First-principles data

According to HSE06 ΔSCF on r2SCAN+rVV10 geometries, a Bi atom (bonded to 3 N) of gaseous tris(dimethylamido)bismuth (Bi(NMe2)3) (isolated molecule) (remark: its lab check passed, but lacked some of these elements; its calibration, in a metal, may not carry over) has a core-level Bi 4f7/2 binding energy (from the vacuum level, calibrated to one measured line) of 163.87 eV.
At the r2SCAN+rVV10 level, AsH3 adsorbed on amorphous SiO2 with 4.1 OH per 100 Å² of surface (1.45 nm² supercell) (remark: not checked against measurements; one patch of a glass that a learned potential made; the slab has a lower form) shows a molecular adsorption energy (negative if bound) of -0.42 eV.
At the ωB97M-V//ωB97X-D3(BJ) level, the gas-phase dissociation MnCl(CO)⁺ → Mn(CO)⁺ + Cl (remark: not checked against measurements) shows a dissociation energy at 0 K of 3.92 eV.
According to r2SCAN with semicore states, an O atom (bonded to 4 In at 2.12 to 2.40 Å) in amorphous indium zinc oxide with an atomic In:Zn ratio of 2:1 (defect-free, melt-quenched sample 2) (remark: such values missed their lab check; a learned potential made the glass) has a quadrupole coupling C_Q of ¹⁷O of 2.97 MHz.
According to transition-state theory on HSE06-D3(BJ)//r2SCAN+rVV10, the reaction Mo(C6H6)2 → Mo(C6H6)* + C6H6 at a full inhibitor layer of acetylacetone (enol) (bound by Hacac + OH* → C5H7O2* + H2O; 3.6 per nm²) on amorphous Al2O3 with 7.2 OH per 100 Å² of surface (1.11 nm² surface unit cell, gas-phase pressure of 10 Pa) (remark: not checked against measurements; a higher saddle may lie on the way; from a constrained structure, not a true saddle; one patch of a glass that a learned potential made; the slab has a lower form; with estimated vibrations) has a log10 of the rate constant of the reaction from the adsorbed state in s⁻¹ (250 °C) of -35.5.
According to r2SCAN+rVV10, the Pt_B defect in h-boron nitride in P63/mmc (remark: the spin is unsure) has a local moment on the Pt atom (charge -1, in its PAW sphere) of 0.82 μB and a local moment on the Pt atom (charge -2, in its PAW sphere) of 0.46 μB.
At the r2SCAN+rVV10//rev-vdW-DF2 level, CNH2(a) → NH2(a) + C(a) on the copper (111) surface (remark: not checked against measurements) shows a reaction energy (each species adsorbed separately) of 1.38 eV.
At the rev-vdW-DF2//r2SCAN+rVV10 level, the etch step (*NH)2(*O)Si(OH) + HF(g) → (*NH)(*O)SiF(OH) + *NH2 (HF breaking the Si-N back bond) on amorphous Si2N2O with NH2, OH and NH surface densities of 1.7, 3.4 and 3.4 nm⁻², respectively (fourfold-coordinated Si, initially 1.62/1.66 Å from its O neighbors and 1.70/1.73 Å from its N neighbors, 1.73 Å bond dissociates, 1.18 nm² simulation cell) (remark: not checked against measurements; its edge-sharing tetrahedra may be unusually reactive; one patch of a glass that a learned potential made; one site of one small amorphous model; the surface is metastable, as it has a lower form) shows a reaction energy (from the separated reactants to the product) of -0.88 eV.
According to ωB97M-V/SMD//B3LYP-D4 with 12 explicit outer waters, aqueous-phase [ZrCl4(H2O)2] (singlet octahedral complex) has a total intrinsic atomic orbital charge on the outer waters of 0.29 e.
According to DFT-r2SCAN, polar orthorhombic (Pca21) Hf0.5Zr0.5O2 with Ga on 6.25% of the cation sites and compensating vacancies on 1.56% of the O sites (stress-free, one quasi-random Hf15Zr15Ga2O63 cell, uniform polarization reversal with the polar and spacer layers swapping roles) (remark: the same calculation in r2SCAN+rVV10 missed its lab check; real films switch at far lower fields) has an intrinsic coercive field from the path's steepest slope (forward) of 8.7 MV/cm and an intrinsic coercive field from the path's steepest slope (backward) of 6.1 MV/cm.
At the optB88-vdW//r2SCAN+rVV10 level, the reaction [C4H10O3P]H* + HfCl4 → [C4H10O3P]HfCl3* + HCl at a full inhibitor layer of butylphosphonic acid (bound by BuPO3H2 + OH* → PC4H10O3* + H2O; 4.5 per nm²) on hydroxylated m-ZrO2(-111), bridging OH coverage 4.5 nm⁻² (1.33 nm² supercell) (remark: not checked against measurements; a chelated product may be lower; the reference layer relaxed to a lower form) shows a reaction energy (from the separated reactants to the separated products) of 0.35 eV.
At the DFT-PBEsol level, the band of the symmetric C-H stretch of CH3 bonded to N (mixed with the C-H stretch of CH2 bonded to C and N; one mode per cell) at the reacting site after the step N-H* + Hf(NEtMe)4 → N-Hf(NEtMe)3* + HNEtMe on NH2/NH-terminated β-Si3N4(0001) (6.0 NH2 nm⁻², 6.0 NH nm⁻²) (cell area 1.5 nm²) (remark: the product may have lower forms) shows a mean length of the stretching bonds of 1.114 Å.